Computed values

| compound | case | functional | remark | result |
|---|---|---|---|---|
| the gas-phase reaction TiBr4 + H2 → TiHBr3 + HBr | - | r²SCAN-D4//PBE0-D3(BJ) | not checked against measurements; the saddle lies below the separated products | single-step enthalpy barrier at 298 K from separated reactants 174.1 kJ mol⁻¹ |
| gas-phase dissociation Ta(NtBu)(NMe2)⁺ → Ta(NtBu)⁺ + NMe2 | - | ωB97M-V//ωB97X-D3(BJ) | not checked against measurements; a ground state's spin is unsure; spin-contaminated | E_diss at 0 K 4.43 eV |
| amorphous In-Ga oxide (In:Ga = 1:2) | O atom (neighbours Ga at 1.89 Å (which has 4 O), Ga at 1.94 Å (3 O), In at 2.23 Å (5 O), In at 2.24 Å (6 O); 2.74 Å from the defect) at an O vacancy (charge +1; the missing O was bonded to 3 Ga; nearest metals Ga at 1.8 Å, Ga at 2.3 Å, Ga at 2.7 Å, Ga at 2.9 Å and Ga at 3.0 Å) | r2SCAN | a learned potential made the glass; it may ionize in a larger cell; this form is never the stable one in HSE06 | s contribution to the local spin moment in the PAW sphere 0.007 electrons; p component of the local spin magnetization in the PAW sphere 0.036 electrons |
| amorphous In-Ga-Zn oxide (In:Ga:Zn = 1:1:2) | O atom (of those within 4 Å) whose 1s level changes most at an O vacancy (charge 0) | HSE06 on r²SCAN geometries | such values missed their lab check; a learned potential made the glass; some sites may ionize in a larger cell; some sites aren't minima in HSE06; some sites include a lasting rearrangement of the glass | mean abs(C_Q) of ¹⁷O over 21 sites 2.99 MHz; smallest magnitude of C_Q = e²qQ/h for ¹⁷O among 21 sites 0.90 MHz; ¹⁷O NMR quadrupolar coupling magnitude abs(C_Q), highest of 21 sites 5.91 MHz; 1σ scatter of absolute ¹⁷O C_Q values over 21 sites 1.27 MHz; size of the quadrupole coupling C_Q of ¹⁷O (mean over the 4 sites where it's bonded to 1 In, 1 Ga and 2 Zn) 2.93 MHz; unsigned ¹⁷O QCC (C_Q), avg. of the 3 O(1 In, 3 Zn) sites 1.33 MHz |